rock-salt TlI; derived from the RPA on a second structure type (on r2SCAN's orbitals); absolute RPA energy difference from the zinc-blende form: 187 meV per atom